Calculated properties

Calculations on CaInGaTe4 (space group I-4) with DFT (LDA) yield a calculated band gap of 0.6 eV.

Calculations on Sr2Rh3Pt (space group R-3m) (at 2.5 GPa) with hybrid DFT (HSE06) yield a calculated band gap of 0.0 eV.

Calculations on Zr2NiGeSi (space group C2/m) (+2.4% equibiaxial strain in (001), other strain components zero) with hybrid DFT (HSE06) yield a calculated band gap of 0.0 eV.

Calculations on YPt2Sn2 (space group I4/mmm) with PBEsol+SOC yield a calculated band gap of 0.0 eV.

With hybrid DFT (HSE06), we obtain for MgZnGa (space group P63/mmc) a calculated band gap of 0.0 eV.

Calculations on NaLi2Ba3SbBi2 (space group Cm) with vdW-DF yield a calculated band gap of 0.8 eV.

Calculations on CuCN2 (space group R-3m) with PBEsol+DMFT yield a calculated band gap of 0.0 eV.

Calculations on As4Te3S3 (space group Cm) with DD-r2SCANH yield a calculated band gap of 1.1 eV.

With DFT (LDA), we obtain for NaMoF6 (space group Fm-3m) a calculated band gap of 0.0 eV.

Calculations on Pb2Hf2ZrO8 (space group C2/m) (P = 15 GPa) with hybrid DFT (HSE06) yield a calculated band gap of 4.3 eV.

With hybrid DFT (HSE06), we obtain for InAl4As4Sb (space group R3m) (+1% equibiaxial strain in (0001), other strain components zero) a calculated band gap of 1.2 eV.

Calculations on TaSn2S6 (space group R-3) (using the VSn2S6 cell parameters) with rVV10 yield a calculated band gap of 0.0 eV.

Calculations on Cr2CdC (space group Cm) (spins up-up-down) with HISS yield a calculated band gap of 0.0 eV.

With DFT (r2SCAN), we obtain for TlSe-type InGaTe2 (space group I4/mcm) (+3% uniaxial strain along [100], other dimensions held) a calculated band gap of 0.2 eV.

With HSE06+D3, we obtain for C6H12 (space group P21/c) a calculated band gap of 8.1 eV.

Measurements on C (phase not stated) find a band gap of 5.47 eV (indirect). Calculations on C (space group C2/m) with DFT (r2SCAN) yield a calculated band gap of 3.8 eV.